Computed values

Formula	Space group	System	Theory	Remark	Result
monoclinic (P21/c) HfO2 with Y on 6.25% of the cation sites and Mo on 3.12% of the cation sites	-	stress-free, one quasi-random Hf29Y2MoO64 cell	DFT (LDA)	not checked against measurements	ε$_{∞}$ (mean) 5.12
RhAl	Pm$\bar{3}$m, No. 221	niobium at the aluminum position	RPBE on r2SCAN geometries	not checked against measurements	defect formation energy of dissolved Nb, chemical potentials fixed by bulk Nb and bulk Al 2.01 eV